Computed values

r2SCAN+rVV10 predicts that a top Sn atom (originally bonded to 6 F) carrying 2 acnac (the surface has 2 F fewer; acnac = 4-iminopent-2-en-2-olate) on SnF4(001) slab (simulation cell with a 1.65 nm² cross-section parallel to the surface) has a Bader charge of the Sn atom of 2.56 e, a total Bader charge of the ligands of -0.78 e, an outward displacement of the Sn atom of 2.45 Å, a length of the Sn atom's shortest bond to the surface of 2.17 Å and a number of the Sn atom's remaining bonds to the surface of 2.
DFT-r2SCAN gives a Sn_{Zn} center in orthorhombic MgZnO2 (Pmc2_1) (alloy with ordered site occupancies) a Bader charge of the Sn atom (defect charge +2) of 2.39 e, a Bader charge of the Sn atom (defect charge +1) of 1.97 e and a Bader charge of the Sn atom (defect charge 0) of 1.45 e.
r2SCAN+rVV10 predicts that a Sn_{Te} center in monoclinic BiSbTe3 (P2/m) (ordered alloy, site 2n, 1 × Sb + 2 × Bi at ⟨d⟩ = 3.04 Å) (remark: this charge state isn't settled) has a Bader charge of the Sn atom (defect charge +2) of 0.45 e, a Bader charge of the Sn atom (defect charge 0) of 0.24 e and a Bader charge of the Sn atom (defect charge -2) of 0.12 e.
DFT-r2SCAN predicts that a Sn_{Ga} center in luzonite-type Ga3AlAs4 (alloy with ordered site occupancies) has a Bader charge of the Sn atom (defect charge +1) of 0.86 e.